## 4H-SiC, Mg–Sc complex (Mg_Si–Sc_Si), 4H polytype, charge 0, spin 3/2, on the hexagonal site of Si and the quasi-cubic site of Si, about Cs symmetry, nucleus: Si with 4 C at 1.82 to 1.89 Å, 1.82 Å from the atom with the most spin, mean of 2 alike
DD-PBE0 on HSE06 geometries results
remark: the ground state is unsure
net spin on the atom (in its Voronoi cell): 0.007 electrons

## initially clean Ge(100)-p(2×2) with buckled dimers after adsorption of 12.5 I atoms per nm², 1.28 nm² slab cell
r²SCAN+rVV10 results
remark: a lower structure may exist; a rebuilt layer, which a real surface needn't reach; from a provisional projection
mean ICOHP of the intact back bonds to Ge before the modification (surface Ge bonded to 1 I of the added atoms): -4.72 eV
mean ICOHP of the intact back bonds to Ge after the modification (surface Ge bonded to 1 I of the added atoms): -4.92 eV